Computed values

At the LAK on r2SCAN geometries level, an O atom (bonded to 2 In, 1 Ga and 1 Zn; to 1 In, 1 Ga and 1 Zn without the defect; 3.74 Å from the defect) at interstitial H (charge -1; as a hydroxyl; nearest metals Zn at 2.4 Å, In at 2.5 Å, In at 2.5 Å, Ga at 2.7 Å and Ga at 2.7 Å) in amorphous InGaZnO_x (In/Ga/Zn molar ratio 2/3/1) (remark: such values missed their lab check; a learned potential made the glass; metals trap two of the electrons, and in HSE06 such forms are almost never as stable as charge +1) shows a C_Q(¹⁷O) of -3.97 MHz.

According to LAK on r2SCAN geometries, an O atom (bonded to 3 Ga; 3.20 Å from the defect) at an O vacancy holding two H (charge +2; as one H on metal and a hydroxyl; the missing O was bonded to 3 Ga; nearest metals Ga at 1.8 Å, Ga at 1.8 Å, Ga at 2.3 Å, Ga at 2.9 Å and Ga at 3.3 Å) in Ga2O3 in the amorphous state (remark: such values missed their lab check; a learned potential made the glass) has a C_Q(¹⁷O) of 4.04 MHz.

According to HSE06 on r2SCAN geometries, an O atom (bonded to 1 In, 1 Ga and 2 Zn; 2.70 Å from the defect) at an O vacancy (charge +2; the missing O was bonded to 2 In, 1 Ga and 1 Zn; nearest metals In at 2.3 Å, Zn at 2.5 Å, Ga at 2.8 Å, In at 2.8 Å and Ga at 3.0 Å) in amorphous InGaZnO_x (In/Ga/Zn molar ratio 1/1/2) (remark: such values missed their lab check; a learned potential made the glass) has a C_Q(¹⁷O) of -1.59 MHz.

According to LAK on r2SCAN geometries, an O atom (bonded to 3 Ga and 1 Zn; to 2 Ga and 1 Zn without the defect; 2.92 Å from the defect) at an O vacancy (charge +2; the missing O was bonded to 3 Ga; nearest metals Ga at 2.4 Å, Ga at 2.8 Å, Ga at 2.9 Å, Ga at 3.2 Å and Ga at 3.3 Å) in amorphous In-Ga-Zn oxide (In:Ga:Zn = 1:4:1) (remark: such values missed their lab check; a learned potential made the glass; includes a lasting rearrangement of the glass; the sign means little, as η is near 1) has a C_Q(¹⁷O) of -2.37 MHz.